CsAlH5As3O12 (Cc, No. 9) by DFT (r2SCAN) → distance to the next valence band 0.00 eV
MgAl2Se2S2 (R-3m, No. 166) by r2SCAN+rVV10 → distance to the next valence band 0.00 eV